At the vdW-DF-cx level, ScSbI<sub>6</sub> in R3 shows a hole mass (harmonic mean over directions) of 0.947 m_e.